Computed values

| crystal | symmetry | case | method | remark | electron affinity [eV] | measured |
|---|---|---|---|---|---|---|
| Hf2S2SeTe | - | atomically thin sheet | LAK | doubtful | 4.67 | - |
| WSSe | - | neutral vacant Se site in a sheet, supercell of 36 atoms | HSE06@PBE | doubtful | 3.57 | - |
| TlBiS2 | R-3m | (11-20) surface, 8.2 Å film | PBE0@PBE | - | 2.78 | - |
| BiInBr6 | - | neutral Bi on the In site in a sheet, supercell of 32 atoms at an in-plane biaxial strain of +2.4% | PBE+D3 | - | 4.42 | - |
| AuScO2(10-10) surface | P63/mmc, #194 | t_film = 13.9 Å | DFT-PBEsol | - | 3.28 | - |
| WMoTeS3 | - | atomically thin sheet | rSCAN | doubtful | 5.73 | - |
| chalcopyrite silver gallium selenide(110) surface | - | t_film = 4.3 Å | DFT-PBEsol | - | 3.67 | - |
| cesium oxide(11-20) surface | R-3m, #166 | t_film = 10.7 Å | revPBE | - | 1.33 | Cs2O (R-3m): electron affinity = 0.6 eV (n-type) |
| YLuCl6 | C2 | sheet, 3 layers | r2SCAN+D3(BJ)-ATM | - | 3.21 | - |
| SnPtS4 | C2/m, #12 | atomically thin sheet, 2 layers thick | PBE+D3(BJ) | - | 5.03 | - |
| Zn5S2Se3(100) surface | I-4m2, #119 | t_film = 6.0 Å | DFT-PBE | - | 3.76 | - |
| orthorhombic tridymite (silica) | C2221, #20 | (110) surface plane, t_film = 8.7 Å | DFT (LDA) | - | 3.33 | SiO2 (amorphous): electron affinity = 0.9 eV (300 K, approximate) |